the isolated neutral B–N diatomic system (lowest electronic state found, head-on collision, by centre-of-mass energy) was studied in scalar-relativistic CCSD(T) (remark: not checked against measurements; less sure, as one determinant describes the pair poorly), where its r_min(E = 1000 eV) equals 0.189 Å.
Within scalar-relativistic MP2, the isolated neutral S–Os diatomic system (lowest electronic state found, head-on collision, by centre-of-mass energy) (remark: not checked against measurements; lacks spin-orbit coupling, which matters here) is found to have a r_min(E = 1 eV) of 1.583 Å, a r_min(E = 3 eV) of 1.538 Å, a r_min(E = 30 eV) of 1.269 Å and a r_min(E = 100 eV) of 1.042 Å.
the isolated neutral Ca–Ag diatomic system (lowest electronic state found, head-on collision, by centre-of-mass energy) was studied in scalar-relativistic MP2 (remark: not checked against measurements), where its r_min(E = 1000 eV) equals 0.592 Å and its r_min(E = 3000 eV) equals 0.4033 Å.
the isolated neutral C–W diatomic system (lowest electronic state found, head-on collision, by centre-of-mass energy) was studied in scalar-relativistic PBE0 (remark: not checked against measurements; lacks spin-orbit coupling, which matters here), where its r_min(E = 1 eV) equals 1.330 Å, its r_min(E = 3 eV) equals 1.290 Å, its r_min(E = 10 eV) equals 1.192 Å, its r_min(E = 30 eV) equals 1.043 Å and its r_min(E = 100 eV) equals 0.837 Å.
Within scalar-relativistic Hartree-Fock, the isolated neutral Ti–Sr diatomic system (lowest electronic state found, head-on collision, by centre-of-mass energy) (remark: not checked against measurements) is found to have a r_min(E = 3000 eV) of 0.3894 Å.
the isolated neutral Al–Rh diatomic system (lowest electronic state found, head-on collision, by centre-of-mass energy) was studied in scalar-relativistic MP2 (remark: not checked against measurements), where its r_min(E = 1000 eV) equals 0.517 Å and its r_min(E = 3000 eV) equals 0.3481 Å.
Within scalar-relativistic r²SCAN, an isolated pair of neutral Br and Pt atoms (lowest electronic state found, head-on collision, by centre-of-mass energy) (remark: not checked against measurements) is found to have a r_min(E = 300 eV) of 0.935 Å, a r_min(E = 1000 eV) of 0.693 Å and a r_min(E = 3000 eV) of 0.511 Å.
the isolated neutral H–Os diatomic system (lowest electronic state found, head-on collision, by centre-of-mass energy) was studied in scalar-relativistic Hartree-Fock (remark: not checked against measurements), where its r_min(E = 300 eV) equals 0.3728 Å, its r_min(E = 1000 eV) equals 0.2238 Å and its r_min(E = 3000 eV) equals 0.1301 Å.
the isolated neutral Se–Pd diatomic system (lowest electronic state found, head-on collision, by centre-of-mass energy) was studied in scalar-relativistic PBE0 (remark: not checked against measurements), where its r_min(E = 1 eV) equals 1.774 Å, its r_min(E = 3 eV) equals 1.700 Å, its r_min(E = 10 eV) equals 1.550 Å, its r_min(E = 30 eV) equals 1.356 Å, its r_min(E = 100 eV) equals 1.114 Å and its r_min(E = 300 eV) equals 0.888 Å.
the isolated neutral Zn–Y diatomic system (lowest electronic state found, head-on collision, by centre-of-mass energy) was studied in scalar-relativistic CCSD(T) (remark: not checked against measurements), where its r_min(E = 3 eV) equals 2.040 Å, its r_min(E = 30 eV) equals 1.361 Å, its r_min(E = 100 eV) equals 1.059 Å, its r_min(E = 300 eV) equals 0.818 Å, its r_min(E = 1000 eV) equals 0.607 Å and its r_min(E = 3000 eV) equals 0.4246 Å.
an isolated pair of neutral B and Te atoms (lowest electronic state found, head-on collision, by centre-of-mass energy) was studied in scalar-relativistic r²SCAN (remark: not checked against measurements), where its r_min(E = 1000 eV) equals 0.4066 Å and its r_min(E = 3000 eV) equals 0.2561 Å.
Within scalar-relativistic LDA, the isolated neutral Cs–La diatomic system (lowest electronic state found, head-on collision, by centre-of-mass energy) (remark: not checked against measurements) is found to have a r_min(E = 1000 eV) of 0.749 Å and a r_min(E = 3000 eV) of 0.537 Å.